{"compound": "La2Cu3AgAs4", "space_group": "P-4m2", "method": "r²SCAN", "remark": "metallic, and in good metals electrons carry most of the heat", "Pugh's ratio B/G": 2.83, "longitudinal elastic wave velocity (v_l) [km/s]": 4.26, "S-wave velocity V_S [km/s]": 2.09, "v_m [km/s]": 2.35, "Θ_D [K]": 260, "theoretical minimum κ_L [W/mK]": 0.65}
{"compound": "FeRh2Ir", "space_group": "I4/mmm", "method": "r²SCAN", "remark": "metallic, and in good metals electrons carry most of the heat", "Pugh's ratio B/G": 1.90, "longitudinal elastic wave velocity (v_l) [km/s]": 5.72, "S-wave velocity V_S [km/s]": 3.18, "v_m [km/s]": 3.54, "Θ_D [K]": 442, "theoretical minimum κ_L [W/mK]": 1.2}
{"compound": "orthorhombic Pd6Cu5Ge", "space_group": "Cmmm", "method": "r²SCAN", "remark": "metallic, and in good metals electrons carry most of the heat", "Pugh's ratio B/G": 4.15, "longitudinal elastic wave velocity (v_l) [km/s]": 4.65, "S-wave velocity V_S [km/s]": 1.99, "v_m [km/s]": 2.24, "Θ_D [K]": 282, "theoretical minimum κ_L [W/mK]": 0.85}
{"compound": "tetragonal MnRuSi2", "space_group": "P4/mmm", "method": "r²SCAN", "remark": "metallic, and in good metals electrons carry most of the heat", "Pugh's ratio B/G": 2.43, "longitudinal elastic wave velocity (v_l) [km/s]": 7.23, "S-wave velocity V_S [km/s]": 3.73, "v_m [km/s]": 4.17, "Θ_D [K]": 551, "theoretical minimum κ_L [W/mK]": 1.6}
{"compound": "tetragonal Ra2InO3Cl", "space_group": "P4/nmm", "method": "r²SCAN", "Pugh's ratio B/G": 2.09, "longitudinal elastic wave velocity (v_l) [km/s]": 3.82, "S-wave velocity V_S [km/s]": 2.06, "v_m [km/s]": 2.30, "Θ_D [K]": 251, "theoretical minimum κ_L [W/mK]": 0.59}
{"compound": "monoclinic Ca3CuRhO6", "space_group": "C2/c", "method": "r²SCAN", "Pugh's ratio B/G": 2.08, "longitudinal elastic wave velocity (v_l) [km/s]": 6.36, "S-wave velocity V_S [km/s]": 3.44, "v_m [km/s]": 3.84, "Θ_D [K]": 499, "theoretical minimum κ_L [W/mK]": 1.4}
{"compound": "hexagonal LaFeNi3Cu", "space_group": "P-6m2", "method": "r²SCAN", "remark": "metallic, and in good metals electrons carry most of the heat", "Pugh's ratio B/G": 2.25, "longitudinal elastic wave velocity (v_l) [km/s]": 5.03, "S-wave velocity V_S [km/s]": 2.66, "v_m [km/s]": 2.97, "Θ_D [K]": 361, "theoretical minimum κ_L [W/mK]": 0.96}
{"compound": "trigonal ordered Ba0.75Sr0.25Mg2", "space_group": "P3m1", "method": "r²SCAN", "remark": "metallic, and in good metals electrons carry most of the heat", "Pugh's ratio B/G": 1.60, "longitudinal elastic wave velocity (v_l) [km/s]": 3.86, "S-wave velocity V_S [km/s]": 2.26, "v_m [km/s]": 2.50, "Θ_D [K]": 231, "theoretical minimum κ_L [W/mK]": 0.45}